Compound, Space group, System, Functional, Remark, Luminescence band width at 0 K for capture of a hole by the defect with charge 0 [eV]
monoclinic HfO2, P21/c, "Zr on Hf's site next to interstitial H, net spin 0 μB at charge +1 and 1 μB at charge 0", r²SCAN, one charge is never the lowest (negative U); the host also self-traps holes; such values missed their lab check, 0.52